{"compound": "MoNbN₂", "space_group": "P3m1", "system": "neutral Mo antisite on the Nb site (MoNb) (site 2 of 2), supercell size: 32 atoms, reference: pure elements", "method": "MACE-MPA-0 (machine-learned potential)", "E_f [eV]": 1.27}
{"compound": "GeSi₄", "space_group": "Cm", "system": "neutral Cu at an interstitial site (Cuᵢ), supercell size: 30 atoms, chemical potential limit: Si-rich", "method": "WC", "remark": "doubtful: it includes the strain energy of another functional's geometry", "E_f [eV]": 1.52}
{"compound": "CuNaSe", "space_group": "P4/nmm", "system": "neutral Se vacancy (VSe), supercell size: 24 atoms, reference: pure elements", "method": "r²SCAN", "E_f [eV]": 2.84}
{"compound": "Al₂GaInSc₈N₁₂", "space_group": "P-1", "system": "neutral Sc vacancy (VSc) (site 1 of 4), supercell size: 24 atoms, reference: pure elements", "method": "r2SCAN+D3(BJ)", "remark": "doubtful: it includes the strain energy of another functional's geometry", "E_f [eV]": 10.04}
{"compound": "In₂PAs", "space_group": "Pmm2", "system": "neutral In vacancy (VIn) (site 6 of 6), supercell size: 24 atoms, reference: pure elements", "method": "PET-OMAD-S+D3(BJ) (machine-learned potential)", "E_f [eV]": 3.14}
{"compound": "w-boron nitride", "space_group": "P6₃mc", "system": "neutral H at an interstitial site (Hᵢ), supercell size: 36 atoms, chemical potential limit: B-rich", "method": "GGA-PBE", "remark": "doubtful: it includes the strain energy of another functional's geometry", "E_f [eV]": 5.43}
{"compound": "PtZrSe₃Te", "space_group": "P3m1", "system": "neutral Zr antisite on the Pt site (ZrPt), supercell size: 24 atoms, reference: pure elements", "method": "MACE-MPA-0 (machine-learned potential)", "remark": "doubtful: it includes the strain energy of another functional's geometry", "E_f [eV]": -1.05}
{"compound": "Ga2PAs", "space_group": "Pm", "system": "neutral Cu interstitial, 24-atom cell, from the pure elements", "method": "PET-OMAD-S (machine-learned potential)", "E_f [eV]": 1.33}
{"compound": "NiTiSi₄", "space_group": "R-3m", "system": "neutral Ni antisite on the Si site (NiSi) (10-fold site), supercell size: 24 atoms, reference: pure elements", "method": "LAK", "remark": "doubtful: it includes the strain energy of another functional's geometry", "E_f [eV]": -0.33}
{"compound": "GeCrTe₃", "system": "neutral Cr vacancy (VCr) in a sheet, supercell size: 30 atoms, reference: pure elements", "method": "GGA-PBEsol", "E_f [eV]": 1.90}
{"compound": "lithium scandium oxide", "space_group": "I4₁/amd", "system": "neutral Sc vacancy (VSc), supercell size: 32 atoms, reference: pure elements", "method": "GGA-PBEsol", "E_f [eV]": 13.57}
{"compound": "ZnHg₂CdS₄", "space_group": "Amm2", "system": "neutral Cu at an interstitial site (Cuᵢ), supercell size: 32 atoms, reference: pure elements", "method": "GGA-PBEsol", "E_f [eV]": 1.43}
{"compound": "AlW₂N", "space_group": "P6₃/mmc", "system": "neutral W vacancy (VW), supercell size: 32 atoms, reference: pure elements", "method": "r²SCAN", "E_f [eV]": 0.18}
{"compound": "GaAlSb2", "space_group": "Pm", "system": "neutral Li interstitial, 24-atom cell, from the pure elements", "method": "PET-MAD-S 1.6 (machine-learned potential)", "E_f [eV]": -0.59}
{"compound": "AgBiAsI", "space_group": "R3m", "system": "neutral Bi-on-I antisite, 28-atom cell, from the pure elements", "method": "PET-OMAD-S+D3(BJ) (machine-learned potential)", "E_f [eV]": 1.55}
{"compound": "gallium monophosphide", "space_group": "R-3m", "system": "neutral Ga antisite on the P site (GaP), +0.75% biaxial (0001) strain, 28-atom supercell, P-rich conditions", "method": "PW91", "remark": "doubtful: it includes the strain energy of another functional's geometry", "E_f [eV]": 2.45}
{"compound": "Ge₃Si₃N₈", "space_group": "C2", "system": "neutral N vacancy (VN) (site 4 of 4), supercell size: 28 atoms, reference: pure elements", "method": "GGA-PBE", "E_f [eV]": 3.09}
{"compound": "Sn₂GeSi", "space_group": "P-4m2", "system": "neutral Ge vacancy (VGe), biaxially strained by +0.5% in the (001) plane, supercell of 32 atoms, pure-element chemical potentials", "method": "GGA-PBEsol", "E_f [eV]": 1.84}
{"compound": "Sn₃STe₂", "space_group": "P-3m1", "system": "neutral Te vacancy (VTe), supercell size: 24 atoms, reference: pure elements", "method": "LAK", "remark": "doubtful: it includes the strain energy of another functional's geometry", "E_f [eV]": 0.71}
{"compound": "wurtzite gallium mononitride", "space_group": "P6₃mc", "system": "neutral Ga vacancy (VGa), supercell size: 36 atoms, chemical potential limit: Ga-rich", "method": "MACE-MPA-0 (machine-learned potential)", "E_f [eV]": 5.92}
{"compound": "ZrGe₂Si₃N₈", "space_group": "Pm", "system": "neutral N vacancy (VN) (site 8 of 8), supercell size: 42 atoms, reference: pure elements", "method": "MACE-MPA-0 (machine-learned potential)", "E_f [eV]": 2.08}
{"compound": "GaInScN₃", "space_group": "Imm2", "system": "neutral Sc vacancy (VSc), -2.4% biaxial strain in the (001) plane ({001} in the parent tetragonal cell), 30-atom supercell, referenced to the pure elements", "method": "GGA-PBEsol", "E_f [eV]": 9.51}
{"compound": "Zn₄Cd₂Se₃Te₃", "space_group": "P3m1", "system": "neutral Zn vacancy (VZn) (site 1 of 4), supercell size: 36 atoms, reference: pure elements", "method": "SevenNet-l3i5 (machine-learned potential)", "E_f [eV]": 1.85}
{"compound": "Zn₂CdO₃", "space_group": "Cmc2₁", "system": "neutral O vacancy (VO) (site 2 of 3), supercell size: 24 atoms, reference: pure elements", "method": "DFT-LDA", "remark": "doubtful: it includes the strain energy of another functional's geometry", "E_f [eV]": 3.81}
{"compound": "elemental silicon", "space_group": "R-3m", "system": "neutral Si interstitial (Siᵢ), biaxially strained by +1% in the (111) plane, supercell of 32 atoms, pure-element chemical potentials", "method": "EDIP (force field)", "E_f [eV]": 3.85}
{"compound": "SiGe₇", "space_group": "Cmm2", "system": "neutral H at an interstitial site (Hᵢ), -1% biaxial (110) strain, 32-atom supercell, Si-rich conditions", "method": "PET-MAD-S 1.6+D3(BJ) (machine-learned potential)", "E_f [eV]": 1.25}
{"compound": "Al₃Ga₂PSb₄", "space_group": "Cm", "system": "neutral Sb vacancy (VSb) (next to 1 Al and 3 Ga), supercell size: 30 atoms, reference: pure elements", "method": "r²SCAN", "E_f [eV]": 3.37}
{"compound": "TlAlTi₆N₂", "space_group": "Fm-3m", "system": "neutral Tl vacancy (VTl), supercell size: 40 atoms, reference: pure elements", "method": "PET-OMat-S (machine-learned potential)", "E_f [eV]": 1.77}
{"compound": "SnGe₃SSe₃", "space_group": "Pm", "system": "neutral Ge vacancy (VGe) (next to 1 S and 2 Se), supercell size: 32 atoms, reference: pure elements", "method": "DFT-LDA", "remark": "doubtful: it includes the strain energy of another functional's geometry", "E_f [eV]": 1.70}
{"compound": "beta-Si3N4", "space_group": "P63/m", "system": "neutral H interstitial, 28-atom cell, N-rich", "method": "MACE-MPA-0 (machine-learned potential)", "E_f [eV]": 0.46}
{"compound": "Ge3C", "space_group": "P63mc", "system": "neutral Ge vacancy (next to 1 C), 32-atom cell, C-rich", "method": "PET-MAD-S 1.6 (machine-learned potential)", "E_f [eV]": 1.53}
{"compound": "Ge₅SiAsP₅", "system": "neutral As antisite on the P site (AsP) (site 3 of 5) in a sheet, supercell size: 36 atoms, reference: pure elements", "method": "r²SCAN", "remark": "doubtful: it includes the strain energy of another functional's geometry", "E_f [eV]": -0.07}